DFT results

CaSc3AsSe3 (Pm-3m, cubic) by DFT-PBEsol → crystal density 4.87 g/cc, E_hull (compound itself excluded from the hull) 61 meV per atom, electronic DOS g(EF) 0.41 per eV per atom
LaPr3Al4O12 (R32) by DFT-r2SCAN → crystal density 6.63 g/cc, E_hull (compound itself excluded from the hull) 1 meV per atom
C15 LaOs2 (Fd-3m, cubic) by DFT-r2SCAN → crystal density 14.98 g/cc, E_coh 6.75 eV per atom, electronic DOS g(EF) 1.072 per eV per atom
WC-type zirconium monotelluride by r²SCAN+rVV10 → crystal density 7.57 g/cc, E_hull (compound itself excluded from the hull) -52 meV per atom, E_coh 5.32 eV per atom, electronic DOS g(EF) 0.12 per eV per atom
neodymium hafnate (Fd-3m, cubic) by DFT-r2SCAN → crystal density 8.28 g/cc, E_hull (compound itself excluded from the hull) -64 meV per atom; vs expt.: density = 8.38 g/cm³
Ca5Bi3O (Cmcm, orthorhombic) by DFT-HSE06 → crystal density 5.52 g/cc, E_hull (compound itself excluded from the hull) 124 meV per atom
Nd4Pd3Ga (Pmm2, orthorhombic) by DFT-r2SCAN → crystal density 8.09 g/cc, E_hull (compound itself excluded from the hull) 23 meV per atom, electronic DOS g(EF) 0.64 per eV per atom
rhombohedral bismuth(III) selenide (R-3m, rhombohedral) by r²SCAN+D4 → crystal density 7.41 g/cc, E_hull (compound itself excluded from the hull) -73 meV per atom; vs expt.: density = 7.51 g/cm³ (tetradymite)
Na2VO3 (C2/c, monoclinic) by DFT-r2SCAN → crystal density 3.74 g/cc, E_hull (compound itself excluded from the hull) 72 meV per atom, E_coh 4.85 eV per atom
YSb3Se6 (P21/m), no spin by r²SCAN+rVV10 → crystal density 5.40 g/cc, E_coh 3.63 eV per atom
CaCr2O6 (C2/m, monoclinic) by r²SCAN+U → crystal density 3.79 g/cc, E_hull (compound itself excluded from the hull) 191 meV per atom
Tb2RuPt (P4/mmm, tetragonal) by r²SCAN+rVV10 → crystal density 12.68 g/cc, E_hull (compound itself excluded from the hull) -7 meV per atom, electronic DOS g(EF) 0.26 per eV per atom